Compound & System & Theory & Remark & ΔE vs. 0.75 BaTiO$_3$ (perovskite) + 0.25 LaGaO$_3$ (perovskite) [meV per formula unit] \\
\hline
perovskite BaTiO$_3$ with 2 Ba replaced by La and 2 Ti by Ga in a supercell of 8 formula units & single quasirandom configuration, fully relaxed at zero pressure & HSE06 on r²SCAN+rVV10 geometries & not checked against measurements & 30.3 \\